Pd4Cu5Ge [P-1]
functional: r²SCAN
ε$_{2}$^inter(0.5 eV): 83
ε$_{2}$^inter(0.75 eV): 46
ε$_{2}$^inter(1 eV): 32
ε$_{2}$^inter(1.25 eV): 28
ε$_{2}$^inter(1.5 eV): 25
ε$_{2}$^inter(2 eV): 18